First-principles data

## MnAsSiO [Pmma]
PBEsol results
remark: not the ground state
volume per atom: 14 Å³/atom